Simulation summary

| formula | symmetry | system | method | lowest optical phonon at the zone centre (negative if imaginary) [cm⁻¹] |
|---|---|---|---|---|
| Pb1 Si5 Sn2 | No. 35 | - | GFN1-xTB (tight binding) | 36.73 |
| Pb3STe2 | P3m1 | - | MACE-MPA-0 (machine-learned potential) | 15.72 |
| Pb4 Se7 Zn3 | No. 160 | - | PET-OMat-S (machine-learned potential) | -41.54 |
| Ir7 Ta1 | No. 225 | - | PET-MAD-S 1.6 (machine-learned potential) | 89.35 |
| C10H2Cl2O2S2 | No. 14 | at p = 8 GPa | rVV10 | 14.17 |
| Al8 Ni3 Rh3 Ru2 | No. 99 | - | PET-OMat-S (machine-learned potential) | 99.79 |
| C10H8Br2Cl2N2Pd | No. 2 | at p = 2 GPa | rVV10 | 46.66 |
| Al2 Fe3 Ti1 | No. 123 | - | PBEsol | 154.3 |